Q: What does r2SCAN+rVV10 give for the band of the Si-H stretch of SiH2 bonded to Ge and Si (one mode per cell) at the reacting site after the step Si2H6(g) → Si2H5* + H* (at the two atoms of one dimer (bare Si and bare Ge)) on clean Si(001)-2×1 (2.4 nm² cell) (remark: not checked against measurements; this method's intensities are noisy on Si and Ge, and weak ones by twofold or more; the product may have lower forms)?
A: The IR band intensity per simulation cell (electric field along the surface normal) is 4.9 km/mol.

Q: What does rev-vdW-DF2 give for the band of the torsion of CH3 bonded to N (mixed with the rock of CH3 bonded to N; one mode per cell) at the reacting site before the step O-H* + O-Hf(C5H5)(NMe2)2* → (O)2Hf(C5H5)(NMe2)* + HNMe2 (earlier: HfCp(NMe2)3 binds at O-H and loses NMe2 as HNMe2) on amorphous SiO2 with 4.1 OH/nm² (in-plane cell area of 1.5 nm²) (remark: not checked against measurements; one small patch, and a learned potential made the glass)?
A: The IR band intensity per simulation cell (electric field along the surface normal) is 0.8 km/mol.